Simulation summary

Task: estimate the r2SCAN+rVV10 result for Pt2BiSb (Pmma).
Answer: ΔH_f -0.35 eV/atom

Task: estimate the r2SCAN+rVV10 result for magnesium mercury zinc selenide (Mg30HgZnSe31) (P4mm, #99).
Answer: theoretical energy band gap 2.29 eV

Q: What does PBEsol give for the (221) surface of PdPt3Hg4 (P4/mmm)?
A: The work function is 4.65 eV.

Task: estimate the GW (G0W0@r2SCAN) result for Li2CdGeO4 (Pmn21) (start: r²SCAN).
Answer: theoretical energy band gap 5.00 eV

Q: What does HSE06 give for monoclinic double perovskite NbScSr2O6?
A: The theoretical minimum direct band gap is 4.66 eV, the theoretical SOC-corrected band gap is 4.62 eV, the mass density is 5.22 g/cm^3 and the decomposition energy (negative if stable) is -52 meV atom⁻¹.

Q: What does r²SCAN give for the (010) surface plane of Al2In12MnMgLiAs16 (Fmm2, #42) (remark: on the LiMgMnIn2As4 side of (010), with the saddle 0.72 eV below the gas)?
A: The r²SCAN barrier height E_b for dissociative chemisorption of gaseous H2O is 0.00 eV.

Q: What does r²SCAN give for Hf5O2N5 (C2/m, #12)?
A: The volume is 11.6 Å3/atom.

Q: What does r²SCAN give for scandium hafnium oxide (Sc2HfO5) (C2/c, #15)?
A: The ΔH_f is -3.79 eV/atom.

Task: estimate the RPBE result for the (101) surface plane of RuCu2SiSe4 (I-42m, #121).
Answer: DFT (RPBE) adsorption energy for H* -0.06 eV

Q: What does r²SCAN give for Zn11LuLa11GeSi12 (P-6m2, #187)?
A: The mass density is 5.88 g/cm^3, the decomposition energy (negative if stable) is 19 meV atom⁻¹, the energy of cohesion is 4.15 eV/atom and the density of states at the Fermi energy is 0.48 per eV per atom.

Q: What does HSE06+D3 give for 9R-SiC?
A: The theoretical energy band gap is 3.20 eV.
In experiments on SiC (hexagonal, c = 1.5117 nm, P63mc), the band gap is 2.86 eV (300 K).

Task: estimate the PBEsol result for scandium cobalt boride (ScCo3B2) (P6/mmm, #191).
Answer: net magnetic moment μ 0.00 μ_B/atom